First-principles data

ZrHf2CuN (P4/mmm) by mBEEF → mean atomic volume 16.3 Å³ per atom